Simulation summary

compound; symmetry; functional; remark; electron effective mass [electron masses]
Hf2ZrTiO8; Amm2, orthorhombic; r²SCAN+rVV10; doubtful; 2.48